DFT results

CaAl2B2O7 (R32), at 8 GPa; r²SCAN; volume change: -6.295 %
Hf<sub>3</sub>SiC (#63); r²SCAN; mean atomic volume: 16.4 A^3/atom
LiAgAl2Te2Se2 (C2); BEEF-vdW; mean atomic volume: 27.7 A^3/atom
Sr2HfS4 (I4/mmm); LDA; computed E<sub>g</sub> (direct): 0.569 eV
Ba<sub>2</sub>ScTaO<sub>6</sub> (#123); SevenNet-0 (machine-learned potential) (remark: without LO-TO splitting); top zone-centre optical mode: 742 cm-1
Hg<sub>4</sub>ZnS<sub>5</sub> (#119), with the lattice vectors of Cd<sub>4</sub>ZnS<sub>5</sub>; r²SCAN; computed electronic band gap: 0.20 eV
WFe2 (Fd-3m); r²SCAN; ⟨d<sub>NN</sub>⟩: 2.524 Å; unit-cell edge length a: 6.750 Å; mean Fe-site bond distance (CN = 6): 2.386 Å
Nb2O5 (C2/m), +3% uniaxial strain along [001]; r²SCAN; ε<sub>s</sub>: 34.4; vs measured: unstrained Nb2O5 (amorphous): static permittivity = 40
Na2CdSnSe4 (I-4); MACE-MPA-0 (machine-learned potential); elastic stiffness c44: 11.38 GPa; maximum zone-centre vibrational frequency of the computational cell: 207.7 cm-1; Poisson's ratio (Hill): 0.373; polycrystalline longitudinal sound velocity: 3.063 km s⁻¹; S-wave velocity of the polycrystalline material: 1.380 km s⁻¹; elastic-constant Debye temperature T<sub>D</sub>: 146.5 K
LiCdPSe<sub>4</sub> (#82); r²SCAN; computed electronic band gap: 2.18 eV
Ca<sub>3</sub>InO (#221), under 6 GPa pressure; r²SCAN; unit-cell edge length a: 4.715 Å; ρ<sub>calc</sub>: 3.978 g cm⁻³; ⟨d<sub>NN</sub>⟩: 2.553 Å; min. In–1NN distance: 3.334 Å; largest In–ligand distance in the first coordination shell: 3.334 Å; volume change: -8.840 %
ScZrRuCo (#216); LDA; softest optical mode frequency at q = 0 (negative if unstable): 176.7 cm-1